DFT results

Formula, System, Theory, Remark, Result
"W(110), with half a layer of O in threefold hollows (2×1)", "bis(ethylcyclopentadienyl)ruthenium adsorbed on a full inhibitor layer of (dimethylamino)trimethylsilane (bound by SiMe3(NMe2) → SiC3H9* + C2H6N*; 1.2 per nm²), less one molecule per cell,, 1.70 nm² cell", r2SCAN+rVV10, -, shortest distance from the molecule's H to the surface's W 2.84 angstrom; vertical distance of the precursor's Ru above the undisturbed layer's highest heavy atom 1.3 angstrom; adsorbate net charge from Bader analysis -0.01 e
aminated m-HfO2(001) (3.8 μ-NH2 and 3.8 μ-OH per nm²), "reaction N-H* + HfCl4 → N-HfCl3* + HCl at a full inhibitor layer of aniline (bound by aniline + NH2* → C6H6N* + NH3; 3.8 per nm²), less one molecule per cell,, 1.06 nm² cell, gas at 10 Pa", transition-state theory on HSE06-D3(BJ)//r2SCAN+rVV10, not checked against measurements; the slab has a lower form; with estimated vibrations, log10 of the forward rate constant from the adsorbed state (s⁻¹) at 250 °C -0.3
bare TiN(100), "reaction Mo(CO)6 → Mo(CO)5* + CO* at a full inhibitor layer of benzenethiol (bound by PhSH → C6H5S* + ½ H2; 2.8 per nm²), 1.78 nm² cell, gas at 10 Pa", transition-state theory on r2SCAN+rVV10, "not checked against measurements; from a constrained structure, not a true saddle; its electronic state is in doubt; the inhibitors move aside, over an unknown barrier; the product can fall back, so it assumes a further step that takes 1 s; with estimated vibrations", "log10 of the site-normalized net reaction rate in s⁻¹ at 150 °C, with competing channels neglected -17.1; log10 of the site-normalized net reaction rate in s⁻¹ at 250 °C, with competing channels neglected -16.9; log10 of the site-normalized net reaction rate in s⁻¹ at 350 °C, with competing channels neglected -16.7"
amorphous SiO2 surface bearing 4.1 OH groups per nm², "reaction O-H* + MoO2Cl2 → O-MoO2Cl* + HCl at a full inhibitor layer of (dimethylamino)dimethyl(3,3,3-trifluoropropyl)silane (bound by SiMe2(C2H4CF3)(NMe2) + H* → SiC5H10F3* + C2H7N; 2.1 per nm²), 1.45 nm² cell, gas at 10 Pa", transition-state theory on rev-vdW-DF2//r2SCAN+rVV10, not checked against measurements; an unconfirmed saddle; one patch of a glass that a learned potential made; the slab has a lower form; with estimated vibrations, Arrhenius activation energy of the reaction from the adsorbed state at 400 °C 0.85 eV; log10 of the forward rate constant from the adsorbed state (s⁻¹) at 400 °C 5.2; log10(k_−1/s⁻¹) for the reverse step at 400 °C 11.7; log10 of the reaction probability at 400 °C -9.0
"Ru(0001), with a full layer of H in fcc hollows", "reaction Hf(NEtMe)4 → C12H31HfN4* + H* (by C-H scission; Hf(NEtMe)4 = tetrakis(ethylmethylamido)hafnium), 1.01 nm² cell", rev-vdW-DF2//r2SCAN+rVV10, r2SCAN+rVV10 missed its lab check on barriers; crowded by its periodic images, activation energy from the adsorbed state 1.10 eV; E_TS relative to the separated reactants 0.04 eV
clean copper (111) surface, "reaction Ru(tmm)(CO)3 → Ru(tmm)(CO)2* + CO* (Ru(tmm)(CO)3 = tricarbonyl(trimethylenemethane)ruthenium) at a full inhibitor layer of acetylacetone (enol) (bound by Hacac → C5H7O2* + ½ H2; 2.7 per nm²), less one molecule per cell,, 1.48 nm² cell, gas at 10 Pa", transition-state theory on r2SCAN+rVV10, "not checked against measurements; an unconfirmed saddle; the inhibitors move aside, over an unknown barrier; with estimated vibrations", log10(k_−1/s⁻¹) for the reverse step at 250 °C 3.8